Computed values

r2SCAN+D4 run on Ca1 F1 H1 O1 (No. 160), -0.8% biaxial strain parallel to (0001) finished: volume per atom = 13.4 Å³/atom
r²SCAN run on Cu2SnS3 (dicopper tin trisulfide) (No. 44), +2% equibiaxial strain in (001), other strain components zero (remark: without LO-TO splitting) finished: top zone-centre optical mode = 331 cm⁻¹
GGA-PBEsol run on Al3 Au1 Cu2 Zr3 (No. 189) finished: calculated energy band gap = 0.00 eV
r2SCAN+rVV10 run on Al3 Co2 Cu1 (No. 65) finished: density of states within about 0.2 eV of the Fermi energy = 0.553 states/eV per atom